Simulation summary

PET-OMAD-S (machine-learned potential) gives tetragonal AlGa2P2Sb(100) surface (I-4m2) (8.1-Å-thick slab) a specific surface energy of 0.72 J m⁻².
DFT-PBEsol gives monoclinic Al8Cd2PtNi (P2/m) a ρ of 5.330 g/cm^3, an average nearest-neighbor distance ⟨dNN⟩ of 2.471 angstrom, a length of lattice vector a of 7.324 angstrom, a b lattice parameter of 4.185 angstrom, a unit cell dimension c of 7.486 angstrom and a conventional unit-cell parameter β of 109.4 °.
DFT-PBEsol gives orthorhombic ZnMg5O6(010) surface (Cmmm) (6.3-Å-thick slab) a theoretical band gap of 2.28 eV.
DFT-PBE gives trigonal TiZr2Ba3O9 (P-3m1) a ⟨ε∞⟩ of 5.359, a polarization-averaged long-wavelength refractive index of 2.315 and a birefringence Δn (ne − no) of -0.003.
PBE+D3(BJ) gives a neutral selenium vacancy defect (VSe) in hexagonal ReHfS2Se2 (P-6m2) (supercell of 24 atoms) a mean outward displacement of first-shell atoms from the defect site of 0.206 angstrom and a max. displacement of host atoms of 0.406 angstrom.
PBE+rVV10L gives hexagonal Ni2AsBi(11-20) surface (P-6m2) (7.6-Å-thick slab) a vacuum work function of 4.56 eV.
DFT-PBEsol predicts that orthorhombic VSiGe (F222) has a D(E) averaged from about 0.4 eV below to about 0.4 eV above EF of 0.548 states/eV per atom.
DFT-r2SCAN gives a (001) slab of Na3PS4 (≈14-Å-thick layer with the outermost S substituted by Te, indices in the ordered crystal's lattice basis) an ionization potential (IP) of 5.88 eV.
rev-vdW-DF2 predicts that a neutral W-on-Te antisite (site 2 of 4) in WMoTe4 (P-3m1) (36-atom cell) has a mean outward displacement of first-shell atoms from the defect site of -0.258 angstrom and a max. displacement of host atoms of 0.259 angstrom.
DFT-PBE predicts that tetragonal LuNaO2 (I41/amd) has a modulus of rigidity (Hill average) of 70.88 GPa, a Hill-averaged Young's modulus of 174.6 GPa, an elastic constant C11 of 241.6 GPa, an elastic constant C12 of 81.24 GPa, an elastic constant C13 of 63.42 GPa and an elastic constant C33 of 128.0 GPa.
DFT-PBE gives the neutral yttrium self-interstitial (Y_i) in rhombohedral AlYO3 (R32) (supercell of 40 atoms) a theoretical largest gap near EF of 2.359 eV and a theoretical electronic gap between occupied and empty levels of 0.258 eV.
PBE+D3(BJ) gives a nanosheet of trigonal GaIn2Te4 (P3m1) (number of layers: 1) an average nearest-neighbor distance ⟨dNN⟩ of 2.772 angstrom, a vertical height h between the lowest and highest atoms of 11.21 angstrom and a length of lattice vector a of 4.337 angstrom.
DFT-PBE predicts that a neutral Sn vacancy in PbSnSTe (R3m) (28-atom cell) has a mean outward displacement of first-shell atoms from the defect site of 0.079 angstrom and a max. displacement of host atoms of 0.296 angstrom.
rev-vdW-DF2 gives a nanosheet of trigonal MoSeTe (P-3m1) (2 monolayers) a conduction-band effective mass of 0.61 mₑ.
SevenNet-l3i5 (machine-learned potential) gives a neutral sulfur vacancy defect (VS) in triclinic CuC2N2S2 (P-1) (supercell size: 28 atoms, reference: pure elements) (remark: doubtful: it includes the strain energy of another functional's geometry) an E_form of 1.01 eV.
DFT-PBEsol predicts that a tungsten-on-molybdenum substitution (WMo) in orthorhombic MoN (Amm2) (6.25% W doping, -3% biaxial strain in the (10-10) plane) has a D(E) averaged from about 0.4 eV below to about 0.4 eV above EF of 0.512 states/eV per atom.